Task: estimate the HSE06 result for a neutral C vacancy (next to 3 Hf and 3 Zr) in Hf3ZrC2Sn2 (P3m1) (32-atom cell).
Answer: density of states within about 0.4 eV of the Fermi level 0.359 states/eV per atom